Simulation summary

Compound, System, Functional, Remark, Result
clean InAs(001)-(2×4)β2, "reaction AsH2C(CH3)3(g) → AsHC(CH3)3* + H* (dissociative adsorption; AsHC(CH3)3 goes to the In atom and H to the As atom) at a threefold atom at the trench's edge and the dimer atom that it bears (bare In and bare As), 2.96 nm² cell", rev-vdW-DF2//r2SCAN+rVV10, r2SCAN+rVV10 missed its lab check on barriers, ΔE‡ (from the adsorbed state) 1.01 eV; saddle-point energy relative to the separated reactants 0.20 eV; backward reaction barrier 0.92 eV
Pca2_1 Hf0.5Zr0.5O2(111) ferroelectric capacitor with Ir(111) electrodes under short-circuit boundary conditions, "6 cation planes thick, ordered alloy, fcc Ir strained to fit the film, abrupt single-domain model, polarization counted from cubic fluorite, with 1 O added for each outermost cation at its top interface, polarized away from the top interface", HSE06 band edges on the r2SCAN+rVV10 line-up, this method missed its lab check, n-type Schottky barrier with polarisation pointing away from the interface 3.72 eV; n-type SBH (polarization into the interface) 2.77 eV; Schottky barrier for holes ΦBp (P away from the contact) 1.95 eV; hole SBH at the interface on the head side of the polarization vector 2.90 eV
an O vacancy in amorphous Ga2O3, mean over 26 sites with 3 Ga around the O site, DFT-HSE06, a learned potential made the glass; not checked against measurements; the RPA puts such levels lower in energy, (0/2+) charge transition level below the CBM 0.50 eV
(44-83) twin–matrix interface in TaN (structure type WC), -, LDA + Landauer transport, "the same calculation in r2SCAN missed its lab check on pure metals' clean boundaries; a lower structure may exist; sensitive to the cell, as the crystal has few channels; its magnetic state is unsure", AR_↑ 75.8 fΩ m²; specific resistance for spin-down electrons 75.8 fΩ m²